## Ta5TiWCo5 [Cm]
DFT (PBEsol) results
remark: not the ground state
avg. distance from Ti to its 14 NNs: 2.804 Å
avg. distance from Ta to its 14 NNs: 2.826 Å